Simulation summary

Crystal	Space group	System	Functional	Remark	Theoretical band-gap energy [eV]
ScTaN2	P63/mmc, no. 194	(11-20) surface plane, 6.1-Å-thick slab	r²SCAN	doubtful: the gap is so narrow that the bands may be crossed or inverted	0.04
Nb2VAu2	I4/mmm	-	r2SCAN+SOC	-	0.00
U4Ir4TlIn	P4/m, no. 83	-	HSE06	-	0.00
CaPdSeO6	P312, no. 149	(11-20) surface plane, 7.5-Å-thick slab	PBEsol	-	0.25
Pd5Ag4Zn	P4/mmm, no. 123	(110) surface plane, 6.0-Å-thick slab	HSE06	-	0.00
TbNiAl2	Cmcm, no. 63	(001) surface plane, 6.8-Å-thick slab	PBEsol	-	0.00
NbCr2Se6	C2/m, no. 12	-	HISS	-	0.00
Hf3AlC	Cmcm	-	r2SCAN+SOC	-	0.00